Computed values

## amorphous oxide of Ga and Zn in the atomic ratio 1:1, O atom (neighbours Ga at 1.88 Å (which has 3 O), Ga at 1.91 Å (4 O), Zn at 2.11 Å (4 O); 2.83 Å from the defect) at an O vacancy holding one H (charge 0; as H on metal; the missing O was bonded to 1 Ga and 3 Zn; nearest metals Zn at 2.0 Å, Zn at 2.0 Å, Ga at 2.0 Å, Zn at 2.1 Å and Zn at 3.6 Å)
HSE06 on r2SCAN geometries results
remark: not checked against measurements; a learned potential made the glass; this form is never the stable one in HSE06
isotropic ¹⁷O hyperfine coupling: -101 MHz
principal ¹⁷O hyperfine value (smallest in size): -83.0 MHz
principal ¹⁷O hyperfine value (middle in size): -83.0 MHz
principal ¹⁷O hyperfine value (largest in size): -135 MHz